First-principles data

Within DFT-LDA, Cu2InFeSe4 in No. 121 (remark: doubtful: it includes the strain energy of another functional's geometry) is found to have a formation energy per atom of -0.21 eV per atom.